Relaxed structures from a DFT study of these cases:
- solid V(S2CNEt2)2O; molecular crystal
- gaseous V(S2CNEt2)2O

They can include metastable forms, forms that only their symmetry keeps from distorting, and reference structures, such as a clean host or a free molecule. Many lattices were held, and may come from another functional.

The crystal (VC10H20N2S4O, net moment 4 μB), relaxed in rev-vdW-DF2 with the lattice free:
{"group": "P2_1/c", "cell": {"a": 12.711, "b": 13.85, "c": 9.383, "beta": 105.27}, "sites": [["C", "4e", 0.0566, 0.6136, 0.4306], ["C", "4e", 0.0823, 0.6407, 0.2858], ["C", "4e", 0.1771, 0.1627, 0.89], ["C", "4e", 0.2025, 0.2224, 0.7667], ["C", "4e", 0.2085, 0.7228, 0.839], ["C", "4e", 0.2772, 0.116, 0.6093], ["C", "4e", 0.2815, 0.6203, 0.2951], ["C", "4e", 0.3444, 0.5773, 0.4429], ["C", "4e", 0.4037, 0.2108, 0.8017], ["C", "4e", 0.4401, 0.1954, 0.244], ["H", "4e", 0.0221, 0.6929, 0.2233], ["H", "4e", 0.0268, 0.0842, 0.0935], ["H", "4e", 0.0613, 0.6775, 0.5019], ["H", "4e", 0.0797, 0.577, 0.2145], ["H", "4e", 0.1126, 0.1983, 0.9292], ["H", "4e", 0.1135, 0.559, 0.4926], ["H", "4e", 0.1309, 0.2265, 0.6707], ["H", "4e", 0.1474, 0.0904, 0.85], ["H", "4e", 0.2259, 0.2032, 0.3025], ["H", "4e", 0.2449, 0.5633, 0.216], ["H", "4e", 0.2489, 0.1544, 0.985], ["H", "4e", 0.2932, 0.5302, 0.4912], ["H", "4e", 0.336, 0.6629, 0.2457], ["H", "4e", 0.3771, 0.1392, 0.2298], ["H", "4e", 0.3772, 0.635, 0.5231], ["H", "4e", 0.4002, 0.2202, 0.9168], ["H", "4e", 0.4133, 0.5343, 0.426], ["H", "4e", 0.4606, 0.2076, 0.1386], ["H", "4e", 0.4609, 0.1516, 0.7986], ["H", "4e", 0.4864, 0.6688, 0.1749], ["N", "4e", 0.1915, 0.684, 0.3072], ["N", "4e", 0.2938, 0.1805, 0.7178], ["O", "4e", 0.2228, 0.0321, 0.2137], ["S", "4e", 0.1053, 0.6452, 0.8548], ["S", "4e", 0.1477, 0.0782, 0.5149], ["S", "4e", 0.3351, 0.6685, 0.868], ["S", "4e", 0.3813, 0.0602, 0.5528], ["V", "4e", 0.2377, 0.5199, 0.8714]]}

A free molecule (10 C, 20 H, 2 N, 1 O, 4 S and 1 V atoms, net moment 1 μB), relaxed in rev-vdW-DF2:
38
pbc="F F F"
H 3.802 -3.75 1.029
H 2.677 -2.583 0.284
H 2.149 -4.258 0.608
H -0.845 -2.862 4.518
H 0.476 -4.055 4.668
H -1.166 -4.595 4.241
H 1.655 3.293 -4.223
H 0.164 2.356 -4.482
H 1.226 1.984 -3.093
H -3.717 1.898 -3.733
H -2.026 1.773 -4.273
H -2.536 1.012 -2.738
H 2.381 -3.814 3.102
H 2.896 -2.15 2.747
H 0.271 -4.545 2.18
H -1.033 -3.343 2.062
H 0.769 4.286 -2.143
H -0.379 4.597 -3.464
H -2.461 4.051 -3.286
H -3.083 3.298 -1.8
O -0.346 2.344 2.95
S -1.113 -0.773 2.16
S 1.688 -0.048 1.887
S -1.997 1.93 0.106
S 0.804 2.658 -0.142
C 0.53 -1.289 2.18
C -0.769 2.677 -0.842
N 0.881 -2.567 2.381
N -1.015 3.212 -2.051
C 2.753 -3.422 0.99
C -0.429 -3.79 4.101
C 0.817 2.794 -3.714
C -2.671 1.885 -3.391
C 2.288 -2.988 2.378
C -0.123 -3.613 2.616
C 0.071 3.806 -2.845
C -2.368 3.174 -2.627
V -0.221 1.416 1.658

A free molecule (10 C, 20 H, 2 N, 1 O, 4 S and 1 V atoms, net moment 1 μB), relaxed in rev-vdW-DF2:
38
pbc="F F F"
H -4.267 4.675 1.471
H -2.513 4.542 1.766
H -3.674 4.141 3.063
H -2.827 -0.891 2.656
H -4.44 -0.143 2.483
H -3.875 -0.682 4.084
H 5.031 -3.949 -1.152
H 4.961 -2.214 -0.743
H 5.16 -2.728 -2.441
H 1.165 -1.895 -5.216
H 1.037 -3.094 -3.906
H 0.36 -1.455 -3.687
H -4.503 2.181 1.669
H -3.329 2.599 0.402
H -3.647 1.814 3.901
H -2.05 1.049 4.047
H 2.838 -3.764 -2.365
H 2.666 -3.229 -0.679
H 3.367 -2.08 -4.018
H 2.665 -0.464 -3.79
O 2.426 2.307 1.014
S -0.773 2.411 0.197
S -0.091 0.671 2.423
S 1.591 0.756 -1.796
S 2.315 -0.944 0.447
C -1.279 1.659 1.661
C 2.234 -0.75 -1.262
N -2.516 1.808 2.157
N 2.617 -1.712 -2.115
C -3.49 4.086 1.979
C -3.557 -0.224 3.136
C 4.666 -2.967 -1.487
C 1.191 -2.026 -4.124
C -3.519 2.642 1.484
C -2.932 1.144 3.398
C 3.147 -2.996 -1.639
C 2.524 -1.531 -3.569
V 1.319 1.255 0.551
